Simulation summary

| Formula | Space group | Method | Remark | Result |
|---|---|---|---|---|
| Ni2CaP2 | I4/mmm, #139 | PBEsol+SOC | - | density of states N(E) averaged over approximately E_F ± 0.2 eV 0.440 states/eV per atom |
| Zr6PtPd | Pm-3 | PBEsol | without LO-TO splitting | top zone-centre optical mode 240 cm-1 |
| TiSiP2 | Pm, #6 | PBEsol | - | min. optical phonon freq. at Γ (imag. as negative) 130.2 cm-1 |
| VInO3 | R-3 | HSE06 | without LO-TO splitting | top zone-centre optical mode 663 cm-1 |